First-principles data

Mg_4/SiO₂(101) (α-cristobalite, 2.4 OSiMe3 nm⁻², 2.4 OH nm⁻²), lowest-energy structure found, unreacted with the surface / DFT-PBEsol (remark: the same calculation in r2SCAN+rVV10 missed its lab check; includes a change of depth between the clusters; a cluster changed between flat and heaped in this method; the flat form isn't level) / E_2 + E_2 − EN (adsorbed clusters, N the total number of atoms): 1.28 eV
Ti_4 supported on CH₃-passivated Si(111), every top-layer Si atom capped by a single CH₃, lowest-energy structure found, unreacted with the surface / DFT-PBEsol (remark: the same calculation in r2SCAN+rVV10 missed its lab check; includes a change of depth between the clusters; a much lower form may have been missed; rests on an intact structure that is metastable against reacting with the surface; the flat form may be barely stable, or a saddle) / E_2 + E_2 − EN (adsorbed clusters, N the total number of atoms): -0.06 eV